sodium yttrium carbonate [I222] by r2SCAN meta-GGA → net spin moment 0.00 μB per atom
YRhTl$_5$ [P4/mmm] by r2SCAN meta-GGA → net spin moment 0.00 μB per atom
Na$_3$(SO$_4$)Br [R3m] by DFT (PBE) → net spin moment 0.00 μB per atom
Mn$_2$Ge [I4/mmm] by r2SCAN meta-GGA → net spin moment 0.92 μB per atom
CoMn2O4 [I41/amd] by r2SCAN meta-GGA → net spin moment 0.71 μB per atom [observed: CoMn2O4 (spinel): saturation moment per atom 0.014 μB (4 K)]
Co$_2$ZrAl [Fm-3m] by r2SCAN meta-GGA → net spin moment 0.00 μB per atom [observed: saturation moment per atom 0.152 μB (at 4.2 or 5 K)]
CsHg$_4$Cl$_5$ [C2/m] by r2SCAN+rVV10 → net spin moment 0.00 μB per atom
Li$_2$W$_2$P$_3$Cl [P6$_3$/mmc] by r2SCAN meta-GGA → net spin moment 0.00 μB per atom